Computed values

r2SCAN with semicore states predicts that an O atom (bonded to 1 In and 2 Zn at 1.91 to 2.08 Å) in amorphous InZnO_x (In/Zn = 2/1) (quenched structure 8, no defects) (remark: such values missed their lab check; a learned potential made the glass) has a quadrupole coupling C_Q of ¹⁷O of 5.30 MHz. HSE06 on r2SCAN geometries gives an O atom (bonded to 2 In and 1 Ga; 2.77 Å from the defect) (the lower in coupling of 2 such) at an O vacancy (charge +2; the missing O was bonded to 2 In and 1 Ga; nearest metals Ga at 2.1 Å, In at 2.4 Å, In at 2.4 Å, In at 3.5 Å and Ga at 3.7 Å) in amorphous 3:2:1 indium-gallium-zinc oxide (remark: such values missed their lab check; a learned potential made the glass) a quadrupole coupling C_Q of ¹⁷O of 3.94 MHz. LAK on r2SCAN geometries predicts that an O atom (bonded to 1 Ga and 2 Zn; 2.55 Å from the defect) at an O vacancy with one H 2.3 Å away (charge -1; as H on metal; the missing O was bonded to 1 Ga and 3 Zn; the metals nearest to the vacant site are Ga at 1.5 Å, Zn at 1.7 Å, Zn at 1.7 Å, Zn at 2.6 Å and In at 3.4 Å) in amorphous 1:3:6 indium-gallium-zinc oxide (remark: such values missed their lab check; a learned potential made the glass; metals trap two of the electrons, and in HSE06 such forms are almost never as stable as charge +1) has a quadrupole coupling C_Q of ¹⁷O of 4.77 MHz. HSE06 on r2SCAN geometries predicts that an O atom (bonded to 2 In and 1 Ga; 3.42 Å from the defect) at an O vacancy (charge 0; the missing O was bonded to 3 In and 1 Ga; nearest metals In at 1.6 Å, In at 2.0 Å, Ga at 2.4 Å, In at 2.4 Å and In at 3.7 Å) in amorphous In-Ga oxide (In:Ga = 1:1) (remark: such values missed their lab check; a learned potential made the glass) has a quadrupole coupling C_Q of ¹⁷O of 2.69 MHz. r2SCAN with semicore states predicts that an O atom (bonded to 1 Ga and 3 Zn at 1.86 to 2.01 Å) in amorphous GaZnO_x (Ga/Zn = 1/1) (quenched structure 8, no defects) (remark: such values missed their lab check; a learned potential made the glass; the sign means little, as η is near 1) has a quadrupole coupling C_Q of ¹⁷O of 2.41 MHz. LAK on r2SCAN geometries predicts that an O atom (bonded to 1 Ga and 3 Zn at 1.87 to 2.20 Å) in amorphous 2:1:3 indium-gallium-zinc oxide (quenched structure 4, no defects) (remark: such values missed their lab check; a learned potential made the glass) has a quadrupole coupling C_Q of ¹⁷O of -2.48 MHz. HSE06 on r2SCAN geometries gives an O atom (bonded to 3 In and 1 Ga; 2.57 Å from the defect) at interstitial H (charge +1; as a hydroxyl; nearest metals In at 2.4 Å, In at 2.4 Å, In at 3.0 Å, Ga at 3.1 Å and Ga at 3.1 Å) in amorphous InGaO_x (In/Ga = 2/1) (remark: such values missed their lab check; a learned potential made the glass) a quadrupole coupling C_Q of ¹⁷O of 1.46 MHz. LAK on r2SCAN geometries predicts that an O atom (bonded to 2 Ga and 1 Zn; 3.20 Å from the defect) at an O vacancy (charge +2; the missing O was bonded to 1 In and 2 Zn; nearest metals Zn at 2.0 Å, In at 2.2 Å, Zn at 2.4 Å, Ga at 2.7 Å and Ga at 2.7 Å) in amorphous form of InGaZnO<sub>4</sub> (remark: such values missed their lab check; a learned potential made the glass) has a quadrupole coupling C_Q of ¹⁷O of 5.52 MHz. HSE06 on r2SCAN geometries gives an O atom (bonded to 2 Ga and 1 Zn; 3.61 Å from the defect) at an O vacancy (charge +2; the missing O was bonded to 1 In and 2 Ga; nearest metals Ga at 1.8 Å, In at 2.4 Å, Ga at 2.7 Å, Ga at 3.2 Å and In at 3.6 Å) in amorphous 1:1:2 indium-gallium-zinc oxide (remark: such values missed their lab check; a learned potential made the glass) a quadrupole coupling C_Q of ¹⁷O of 5.83 MHz. HSE06 on r2SCAN geometries gives an O atom (bonded to 2 Ga and 1 Zn; 3.34 Å from the defect) at an O vacancy (charge +2; the missing O was bonded to 3 Ga; nearest metals Ga at 2.2 Å, Ga at 2.5 Å, Ga at 2.6 Å, Ga at 3.1 Å and Zn at 3.1 Å) in amorphous GaZnO_x (Ga/Zn = 5/1) (remark: such values missed their lab check; a learned potential made the glass) a quadrupole coupling C_Q of ¹⁷O of 5.68 MHz. HSE06 on r2SCAN geometries predicts that an O atom (bonded to 4 Ga; 2.80 Å from the defect) at interstitial H (charge -1; as a hydroxyl; nearest metals Ga at 2.3 Å, Ga at 2.7 Å, Ga at 2.7 Å, Ga at 2.7 Å and In at 2.8 Å) in amorphous In-Ga oxide (In:Ga = 1:5) (remark: such values missed their lab check; a learned potential made the glass; metals trap two of the electrons, and in HSE06 such forms are almost never as stable as charge +1; includes a lasting rearrangement of the glass) has a quadrupole coupling C_Q of ¹⁷O of -2.44 MHz. HSE06 on r2SCAN geometries predicts that an O atom (bonded to 4 Zn; 3.30 Å from the defect) at an O vacancy holding two H (charge 0; as two H on metals; the missing O was bonded to 4 Zn; nearest metals Zn at 2.0 Å, Zn at 2.1 Å, Zn at 2.4 Å, Zn at 2.8 Å and Zn at 2.9 Å) in amorphous GaZnO_x (Ga/Zn = 1/5) (remark: such values missed their lab check; a learned potential made the glass; includes a lasting rearrangement of the glass) has a quadrupole coupling C_Q of ¹⁷O of 2.05 MHz. LAK on r2SCAN geometries predicts that an O atom (bonded to 2 In and 2 Ga at 1.90 to 2.44 Å) in amorphous In-Ga-Zn oxide (In:Ga:Zn = 1:4:1) (defect-free, quenched sample 7) (remark: such values missed their lab check; a learned potential made the glass) has a quadrupole coupling C_Q of ¹⁷O of 3.54 MHz. r2SCAN gives an O atom (bonded to 2 Ga and 1 Zn; 3.35 Å from the defect) at an O vacancy holding one H (charge -1; as H on metal; the missing O was bonded to 3 Ga; nearest metals Ga at 1.6 Å, Ga at 1.7 Å, Ga at 2.2 Å, Zn at 3.3 Å and Ga at 3.5 Å) in amorphous GaZnO_x (Ga/Zn = 2/1) (remark: such values missed their lab check; a learned potential made the glass; metals trap two of the electrons) a quadrupole coupling C_Q of ¹⁷O of 5.44 MHz and a field-gradient asymmetry η of 0.10. LAK on r2SCAN geometries gives an O atom (bonded to 1 In, 1 Ga and 2 Zn; 3.54 Å from the defect) at an O vacancy with one H 2.2 Å away (charge -1; as H on metal; the missing O was bonded to 2 In and 1 Zn; the metals nearest to the vacant site are Zn at 1.7 Å, In at 2.0 Å, In at 2.4 Å, Zn at 2.9 Å and Ga at 3.5 Å) in amorphous 2:1:2 indium-gallium-zinc oxide (remark: such values missed their lab check; a learned potential made the glass; metals trap two of the electrons, and in HSE06 such forms are almost never as stable as charge +1) a quadrupole coupling C_Q of ¹⁷O of -2.10 MHz. r2SCAN predicts that an O atom (bonded to 1 In and 2 Ga; 3.83 Å from the defect) at an O vacancy (charge +2; the missing O was bonded to 2 In and 1 Ga; nearest metals Ga at 2.2 Å, In at 2.5 Å, Ga at 2.5 Å, In at 2.9 Å and In at 3.5 Å) in amorphous InGaO_x (In/Ga = 1/2) (remark: such values missed their lab check; a learned potential made the glass) has a quadrupole coupling C_Q of ¹⁷O of 3.27 MHz and a field-gradient asymmetry η of 0.44. r2SCAN predicts that an O atom (bonded to 4 In; 3.91 Å from the defect) at interstitial H (charge +1; as a hydroxyl; nearest metals In at 2.5 Å, In at 2.6 Å, In at 2.7 Å, In at 2.8 Å and Zn at 2.9 Å) in amorphous In-Zn oxide (In:Zn = 5:1) (remark: such values missed their lab check; a learned potential made the glass) has a quadrupole coupling C_Q of ¹⁷O of 2.15 MHz and a field-gradient asymmetry η of 0.44. r2SCAN with semicore states predicts that an O atom (bonded to 1 In and 2 Ga at 1.85 to 2.12 Å) in amorphous 3:1:1 indium-gallium-zinc oxide (quenched structure 5, no defects) (remark: such values missed their lab check; a learned potential made the glass) has a quadrupole coupling C_Q of ¹⁷O of 4.62 MHz. LAK on r2SCAN geometries gives an O atom (bonded to 3 Ga; 3.83 Å from the defect) at an O vacancy holding one H (charge +1; as H on metal; the missing O was bonded to 3 Ga; nearest metals Ga at 2.0 Å, Ga at 2.0 Å, Ga at 2.2 Å, Ga at 3.1 Å and Ga at 3.3 Å) in amorphous form of Ga<sub>2</sub>O<sub>3</sub> (remark: such values missed their lab check; a learned potential made the glass) a quadrupole coupling C_Q of ¹⁷O of 5.35 MHz. r2SCAN predicts that an O atom (bonded to 1 In, 1 Ga and 1 Zn; 3.12 Å from the defect) at an O vacancy (charge 0; the missing O was bonded to 1 In and 2 Ga; nearest metals Ga at 1.5 Å, Ga at 1.6 Å, In at 2.3 Å, Zn at 2.9 Å and Zn at 2.9 Å) in amorphous In-Ga-Zn oxide (In:Ga:Zn = 1:2:1) (remark: such values missed their lab check; a learned potential made the glass; the sign means little, as η is near 1) has a quadrupole coupling C_Q of ¹⁷O of 3.72 MHz and a field-gradient asymmetry η of 0.94. LAK on r2SCAN geometries predicts that an O atom (bonded to 1 In, 1 Ga and 1 Zn; 3.75 Å from the defect) at an O vacancy (charge 0; the missing O was bonded to 2 In, 1 Ga and 1 Zn; nearest metals Zn at 1.7 Å, Ga at 1.7 Å, In at 2.4 Å, In at 2.4 Å and Ga at 3.3 Å) in amorphous 4:1:1 indium-gallium-zinc oxide (remark: such values missed their lab check; a learned potential made the glass) has a quadrupole coupling C_Q of ¹⁷O of 4.69 MHz. r2SCAN gives an O atom (bonded to 2 In and 1 Ga; 3.26 Å from the defect) (the higher in coupling of 2 such) at two interstitial H from a split H2 (charge 0; as one H on metal and a hydroxyl; the metals nearest to either H are In at 1.9 Å, In at 2.4 Å, Ga at 2.4 Å, In at 2.5 Å and In at 2.9 Å) in amorphous InGaO_x (In/Ga = 3/1) (remark: such values missed their lab check; a learned potential made the glass) a quadrupole coupling C_Q of ¹⁷O of 5.48 MHz and a field-gradient asymmetry η of 0.30. LAK on r2SCAN geometries predicts that an O atom (bonded to 1 In and 3 Zn at 2.01 to 2.13 Å) in amorphous InZnO_x (In/Zn = 1/2) (quenched structure 7, no defects) (remark: such values missed their lab check; a learned potential made the glass) has a quadrupole coupling C_Q of ¹⁷O of -1.52 MHz. LAK on r2SCAN geometries predicts that an O atom (bonded to 4 In; 3.43 Å from the defect) at interstitial H (charge +1; as a hydroxyl; nearest metals Zn at 2.5 Å, In at 2.8 Å, In at 2.9 Å, In at 2.9 Å and In at 3.0 Å) in amorphous In-Ga-Zn oxide (In:Ga:Zn = 10:1:1) (remark: such values missed their lab check; a learned potential made the glass) has a quadrupole coupling C_Q of ¹⁷O of -2.98 MHz. LAK on r2SCAN geometries predicts that an O atom (bonded to 1 In and 2 Ga; 3.16 Å from the defect) at an O vacancy holding one H (charge +1; as H on metal; the missing O was bonded to 1 In, 2 Ga and 1 Zn; nearest metals Ga at 2.0 Å, Zn at 2.1 Å, In at 2.3 Å, Ga at 2.4 Å and Ga at 3.4 Å) in amorphous 2:3:1 indium-gallium-zinc oxide (remark: such values missed their lab check; a learned potential made the glass; includes a lasting rearrangement of the glass) has a quadrupole coupling C_Q of ¹⁷O of 4.96 MHz.